At the r2SCAN ΔSCF on r2SCAN+rVV10 geometries level, a Xe atom (no bond to the surface) of reacted XeF2 (split into Xe (with no bond to the surface) and 2 × F (on Hf)) on a-HfO<sub>2</sub> with OH coverage of 6.7 nm⁻² (coverage = 0.84/nm2) (remark: not checked against measurements; one small patch, and a learned potential made the glass; other products may be lower) shows a Xe 3d5/2 core-level shift with respect to Xe bound to 2 F atoms in gaseous XeF<sub>2</sub> of -4.99 eV, a Xe 3d5/2 initial-state shift vs. Xe bound to 2 F in XeF<sub>2</sub>(g) of -3.99 eV and a final-state contribution to the Xe 3d5/2 core-level shift relative to Xe bonded to 2 F in gas-phase XeF<sub>2</sub> of -1.00 eV. At the RPBE ΔSCF on r2SCAN+rVV10 geometries level, a Xe atom (bonded to Ti of the surface) of reacted XeF2 (split into Xe (on Ti) and 2 × F (on Ti)) on clean TiN(100) (coverage = 0.86/nm2) (remark: not checked against measurements; other products may be lower; the hole is probably overscreened in this small cell) shows a Xe 3d5/2 binding energy shift relative to Xe bonded to 2 F in gas-phase XeF<sub>2</sub>, with the work function of the adsorbate-free surface added of -5.46 eV.